Calculated properties

| Crystal | Symmetry | System | Theory | Remark | Result |
|---|---|---|---|---|---|
| NaO2Cl | C2/c, No. 15 | uniaxially strained by +1% along [001], zero transverse strain | r2SCAN meta-GGA | - | nearest-neighbor distance averaged over all atoms 1.782 angstrom; smallest first-neighbour distance of sodium 2.403 angstrom; distance from sodium to the furthest atom in its first coordination sphere 2.502 angstrom |
| YScZnIn intermetallic | F-43m, No. 216 | using the YScAgIn cell parameters | r2SCAN meta-GGA | - | nearest-neighbor distance averaged over all atoms 3.120 angstrom; mean distance d_avg of the 8 nearest atoms from the Zn site 3.120 angstrom |
| ScAlN2 (scandium aluminum nitride) | Pmmn, No. 59 | uniaxially strained by +3% along [100], zero transverse strain | r2SCAN meta-GGA | - | nearest-neighbor distance averaged over all atoms 2.107 angstrom; smallest first-neighbour distance of nitrogen 2.062 angstrom; distance from nitrogen to the furthest atom in its first coordination sphere 2.264 angstrom |
| CaYIrRh3 intermetallic | R3m, No. 160 | applied [0001]–[1-100] shear of +1.2% | r2SCAN meta-GGA | - | nearest-neighbor distance averaged over all atoms 2.792 angstrom; smallest first-neighbour distance of iridium 2.633 angstrom; distance from iridium to the furthest atom in its first coordination sphere 2.656 angstrom |
| TiNbP2 | R3m | on the lattice of ScNbP2 | r2SCAN meta-GGA | - | nearest-neighbor distance averaged over all atoms 2.560 angstrom; mean distance d_avg of the 6 nearest atoms from the Ti site 2.578 angstrom |
| CuGaW2O6 (copper gallium tungsten oxide) | R3, No. 146 | +1.6% equibiaxial strain in (0001), other strain components zero | r2SCAN meta-GGA | - | nearest-neighbor distance averaged over all atoms 1.977 angstrom; smallest first-neighbour distance of tungsten 2.047 angstrom; distance from tungsten to the furthest atom in its first coordination sphere 2.096 angstrom |
| Ti2Ge (titanium germanide) | I4/mcm, No. 140 | using the Hf2Ge cell parameters | r2SCAN meta-GGA | - | nearest-neighbor distance averaged over all atoms 2.768 angstrom; mean distance d_avg of the 15 nearest atoms from the Ti site 3.204 angstrom |
| Cd2AgInS4 (cadmium silver indium sulfide) | Cm, No. 8 | using the Mg2AgInS4 cell parameters | r2SCAN meta-GGA | - | nearest-neighbor distance averaged over all atoms 2.448 angstrom; mean distance d_avg of the 4 nearest atoms from the Cd site 2.497 angstrom |
| Sr2Pt2Al intermetallic | Immm, No. 71 | using the Sr2Pt2Sn cell parameters | r2SCAN meta-GGA | - | nearest-neighbor distance averaged over all atoms 2.889 angstrom; mean distance d_avg of the 4 nearest atoms from the Al site 2.656 angstrom |
| W3SiGe5 | C2, No. 5 | applied [001]–[010] shear of +1.8% | r2SCAN meta-GGA | - | nearest-neighbor distance averaged over all atoms 2.611 angstrom; smallest first-neighbour distance of germanium 2.600 angstrom; distance from germanium to the furthest atom in its first coordination sphere 2.794 angstrom |
| Mo2P3 | P-6m2 | +2.25% biaxial strain in the (0001) plane, other dimensions held | r2SCAN meta-GGA | - | nearest-neighbor distance averaged over all atoms 2.353 angstrom; smallest first-neighbour distance of molybdenum 2.430 angstrom; distance from molybdenum to the furthest atom in its first coordination sphere 2.498 angstrom |
| BaGeAs2O8 | C2/m | -1% biaxial strain in the (001) plane | r2SCAN meta-GGA | doubtful: two programs disagree under PBEsol | nearest-neighbor distance averaged over all atoms 1.784 angstrom |